First-principles data

Crystal; Space group; Case; Theory; Remark; Ballistic conductance [G₀]; Ballistic conductance per cross-sectional area [×10¹⁵ S/m²]; Ratio to the bulk's ballistic conductance per area; Ratio to the bulk's conductivity (at the same constant relaxation time); Share of the ballistic conductance in the majority spin channel [%]
Os2Al3; I4/mmm; free-standing 0.63 nm diameter [100] nanowire, 7 atoms per repeat, as Al4Os3, 300 K, current along the wire; RPBE on rescaled r²SCAN geometries; "not checked against measurements; functionals differ widely on its moments; very sensitive to the Fermi level"; 2.81; 0.690; 1.28; 0.582; 50